Crystal  Functional  Remark  Reaction energy (each species adsorbed separately) [eV]
Langmuir–Hinshelwood step cyclo[CCCH(O)CHCH](a) + O(a) → cyclo[CCCCH(O)CH](a) + OH(a) over Ru(10-15)  r2SCAN+rVV10//rev-vdW-DF2  not checked against measurements  0.43
elementary step MoO((CH3)3CN)* → Mo((CH3)3CN)* + O* over Mo(110)  optB88-vdW//rev-vdW-DF2  this method puts whole depositions too far uphill; a ligand is bound by another atom than usual; a bond is so stretched that an adsorbate may be little more than its pieces  -0.14